Calculated properties

At the scalar-relativistic CCSD(T) level, an isolated pair of neutral Ti and Hf atoms (lowest electronic state found, head-on collision, by centre-of-mass energy) (remark: not checked against measurements; lacks spin-orbit coupling, which matters here; less sure, as one determinant describes the pair poorly) shows a distance of closest approach (at 1 eV) of 1.776 Å and a distance of closest approach (at 3 eV) of 1.673 Å.

At the scalar-relativistic MP2 level, the Tc + Re system (two neutral atoms in free space) (lowest-energy electronic solution found, head-on encounter, energy as E_CM) (remark: not checked against measurements; lacks spin-orbit coupling, which matters here; less sure, as one determinant describes the pair poorly; far from CCSD(T), as second order isn't enough) shows a distance of closest approach (at 1 eV) of 1.603 Å and a distance of closest approach (at 3 eV) of 1.571 Å.

According to scalar-relativistic ωB97M-V, the Re + Tl system (two neutral atoms in free space) (lowest-energy electronic solution found, head-on encounter, energy as E_CM) (remark: not checked against measurements) has a distance of closest approach (at 300 eV) of 1.031 Å, a distance of closest approach (at 1000 eV) of 0.785 Å and a distance of closest approach (at 3000 eV) of 0.592 Å.